{"compound": "otherwise clean In0.25Ga0.75N(10-10) surface", "system": "reaction Mg(C5H5)2(g) + NH2* → NH(MgC5H5)* + C5H6(g) (exchange with a surface group; the two bonds swap partners) at a surface Ga atom, next to an H-covered N atom, in-plane cell area 1.39 nm²", "method": "r2SCAN+rVV10", "remark": "crowded by its periodic images; one random arrangement of the alloy; the saddle covers only a later part of the step", "zero-point correction to the activation barrier (from the start of the path) [eV]": -0.11, "zero-point correction to the transition-state energy (relative to the separated reactants) [eV]": -0.07}
{"compound": "GaN(10-10) surface without adsorbates", "system": "reaction NH3(g) → NH2* + H* (dissociative adsorption; NH2 goes to the Ga atom and H to the N atom) at two bonded surface atoms (bare Ga and bare N), 1.32 nm² simulation cell", "method": "r2SCAN+rVV10", "zero-point correction to the activation barrier (from the adsorbed state) [eV]": -0.14, "zero-point correction to the transition-state energy (relative to the separated reactants) [eV]": -0.02, "zero-point correction to the adsorption energy before reaction [eV]": 0.12}
{"compound": "β-Si3N4(0001), surface coverage 6.0 NH2 nm⁻² and 6.0 NH nm⁻²", "system": "reaction N-H* + GaMe3 → N-GaMe2* + CH4 (first ligand exchange), 1.50 nm² simulation cell", "method": "r2SCAN+rVV10", "zero-point correction to the activation barrier (from the adsorbed state) [eV]": -0.13, "zero-point correction to the transition-state energy (relative to the separated reactants) [eV]": -0.04, "zero-point correction to the adsorption energy before reaction [eV]": 0.09, "zero-point correction to the reaction energy (from the separated reactants to the separated products) [eV]": 0.02}
{"compound": "H-covered Si(001)-(2×1) with unrebonded SB step edges, apart from the reacting sites", "system": "reaction SiH3* + H* → SiH2* + H2(g) (elimination from an adsorbed fragment; the group's H leaves with the other site's H) at two neighbouring atoms of a step's edge (Si-SiH3 and Si-H), 4.73 nm² simulation cell", "method": "r2SCAN+rVV10", "zero-point correction to the activation barrier [eV]": -0.09}